Computed values

crystal, symmetry, case, functional, remark, result
Sr3Pt2Ga, "Cmcm, orthorhombic", -, r²SCAN, -, density ρ 7.08 g/cc; energy relative to competing phases 20 meV per atom; cohesive energy 4.07 eV atom⁻¹; electronic density of states at the Fermi level N(EF) 0.49 per eV per atom
Ti3Te2, "I4/mmm, tetragonal", -, r²SCAN, -, E_f -0.63 eV atom⁻¹
BaZn2P2, "P-3m1, trigonal", -, r²SCAN, -, magnetic moment per atom 0.00 Bohr magnetons per atom
perovskite CaSnO3, -, -, "the study of doping limits (r²SCAN, against HSE06's band edges)", -, p-type doping limit above the VBM 1.48 eV; n-type doping limit below the conduction band minimum -0.32 eV
Ti6CN, "P-31c, trigonal", dilute Pd solute, r²SCAN, -, solution energy of Pd 0.71 eV; E_sol(Pd) at the solubility limit 2.08 eV; ΔV per Pd atom -3.3 Å³
Ce2Nd2O7, "Fd-3m, cubic", -, HSE06, 4f levels left out, calculated E_gap 3.85 eV
Y3GaO6, Cmc21, (110) surface, r²SCAN, "on (110), O next to Y, H to O", "energy of dissociatively adsorbed H2O with adjacent fragments, using the r²SCAN functional -1.67 eV"
ilmenite-type ZnSnO3, -, -, r²SCAN, -, hole polaron level depth (ε_pol − E_VBM) 1.18 eV; EST (hole) 0.32 eV
LuCoSn, "Pnma, orthorhombic", -, r²SCAN+rVV10, -, shear modulus μ 54 GPa; modulus of elasticity 133 GPa
CuAlOSe, "P4/nmm, tetragonal", V_{Cu}⁰, r²SCAN, -, change in total cell magnetization due to one vacancy 0.00 μB
Th2Hg, "I4/mcm, tetragonal", (211) face, RPBE, -, Ead of N using RPBE -2.65 eV
Cu2ScO4, "C2/c, monoclinic", (111) face, r²SCAN, -, energy of adsorption of H2O (r²SCAN meta-GGA) -1.06 eV; energy of adsorption of NH3 (r²SCAN meta-GGA) -1.26 eV; H2O adsorption energy minus NH3 adsorption energy with the r2SCAN meta-GGA functional 0.197 eV